Simulation summary

formula	symmetry	system	functional	remark	result
Ga4N3P	I-42m	C substitutional on N (C_N) (site 2 of 2), 8.33% C substitution	r2SCAN	doubtful	net spin moment of the cell 0.333 μB; largest spin moment on one atom 0.114 μB
Ti-Ag-Au compound Ti6Ag5Au3	Amm2	-	MACE-MPA-0 (machine-learned potential)	-	shear modulus (Hill average) 39.96 GPa; Young's modulus (Hill average) 108.4 GPa; highest zone-centre vibration of the computed cell 257.5 cm⁻¹; energy of mixing from Ti3Au4 and Ti3Ag4 in the I4/mmm structure -17.09 meV/atom; Poisson's ratio (Hill average) 0.356; longitudinal speed of sound in a polycrystal 4.277 km/s